Computed values

rhombohedral BiAgSe₂
functional: derived from AFQMC on cohesion (with the RPA's size correction)
correlation part of the cohesive energy: 2.11 eV/atom

rock-salt ZnO in Fm-3m
functional: derived from AFQMC on cohesion (with the RPA's size correction)
correlation part of the cohesive energy: 1.64 eV/atom

Cu₂AgAsS₄ in I4̄
functional: derived from AFQMC on cohesion (with the RPA's size correction)
correlation part of the cohesive energy: 2.01 eV/atom

AlAu₃O₄ in P1̄
functional: derived from AFQMC on cohesion (with the RPA's size correction)
correlation part of the cohesive energy: 2.33 eV/atom

AgMoAsS in R3m
functional: derived from AFQMC on cohesion (with the RPA's size correction)
correlation part of the cohesive energy: 3.58 eV/atom

ZnCu₂GeS₄ in P4̄2m
functional: derived from AFQMC on cohesion (with the RPA's size correction)
correlation part of the cohesive energy: 1.75 eV/atom